[HISS] TiNi2 in Cmcm, +2% uniaxial strain along [010]: lowest optical phonon at the zone centre (negative if imaginary) = 52.83 cm⁻¹
[MEAM (force field)] D03-ordered Fe₃Al (remark: without LO-TO splitting): highest zone-center phonon frequency = 339 cm-1